Calculated properties

With HSEsol+SOC, we obtain for LiYS2 (space group I41/amd) a computed lowest direct band-gap energy E_dir of 2.735 eV.